Computed values

We ran r²SCAN-L on Zr₆GeSb₂ in P6̄, No. 174 (remark: doubtful: it includes the strain energy of another functional's geometry) and found that its energy per atom referenced to the P6̄2m-ordered phase with 50% unlike pairs is 73.67 meV per atom.
We ran r2SCAN on CoAl₆Ge₂ in P6̄2m, No. 189 (P-62m order with 42% unlike pairs) (remark: doubtful: a label or description may not fit the structure that was computed) and found that its energy per atom referenced to the P6̄2m-ordered phase with 50% unlike pairs is 162.4 meV per atom.